Simulation summary

1. LuPt in Pnma, (101) surface: DFT-r2SCAN E<sub>vac</sub> − E<sub>F</sub> 2.92 eV
2. Mo<sub>4</sub>SrBa<sub>3</sub>O<sub>16</sub> in P1, no. 1: DFT-HSE06 cell volume per atom 16.3 Å3/atom
3. Y3Cu2Al7 in R-3m, (02-21) surface: the study of a molecule's splitting in DFT (r²SCAN, on a path from the gas that only a learned potential relaxed) (remark: on (02−21)) kinetic barrier to dissociative adsorption of H<sub>2</sub> gas with the r2SCAN meta-GGA 0 eV
4. Sc<sub>15</sub>Bi<sub>16</sub>LaO<sub>48</sub> in R3, no. 146: r²SCANh calculated E<sub>g</sub> (with SOC) 3.72 eV, mass density 7.28 g/cm^3